GeO$_6$Si$_2$ (C2), under biaxial strain of -4.5% in the (001) plane
functional: PBEsol
remark: doubtful
hole effective mass (harmonic mean over directions): 2.411 mₑ

alpha-tungsten trioxide (P4/nmm), under biaxial strain of -0.75% in the (001) plane
functional: PET-OMat-S (machine-learned potential)
wavenumber of the lowest-lying optical phonon at the Brillouin zone centre (negative if imaginary): -83.66 cm⁻¹

Sn4SSeTe6 (Pm), on the lattice of Mo4SSeTe6
functional: rev-vdW-DF2
density of electronic states g(E) within roughly 0.4 eV on either side of the Fermi level: 0.535 states/eV per atom

InLaRh$_2$Sb (I4mm)
functional: PBE
formation enthalpy: -0.59 eV/atom